DFT results

We ran LDA on ordered Mg$_{6}$AgAl$_{0.5}$Ga$_{0.5}$ (space group Cmmm) (remark: doubtful: it includes the strain energy of another functional's geometry) and found that its energy of mixing from Mg6AgAl and Mg6AgGa in the I4/mmm structure is 2.422 meV/atom.